Computed values

Compound	Space group	Theory	Remark	net spin moment [μB per atom]
Fe1 K1 Na1 O5 P1	P2_1/m, No. 11	DFT-r2SCAN	-	0.0
B6 Rh9 Th2	P6/mmm, No. 191	DFT-r2SCAN	-	0.0
Cu1 Hg1 I1 Se1	Pna2_1, No. 33	HSE06+D3	-	0.0
Ba1 Cs2 Ge4	R3m, No. 160	DFT-r2SCAN	-	0.0
Nb4 O12 Sr3	P4/mmm, No. 123	DFT-r2SCAN	the magnetic order is undecided	0.0
wurtzite MgTe	-	r²SCANh	-	0.0
LiGaGe	P63mc	r²SCAN+rVV10	-	0.0
orthorhombic Sb2Se3	Pnma	r²SCAN+rVV10	-	0.0